Computed values

formula, space group, functional, remark, energy of mixing from In5BAs6 and Ga5BAs6 in the Pm structure [meV/atom]
Ga₃In₂BAs₆, "Pm, No. 6", PBEsol+D3(BJ), doubtful: it includes the strain energy of another functional's geometry, 17.25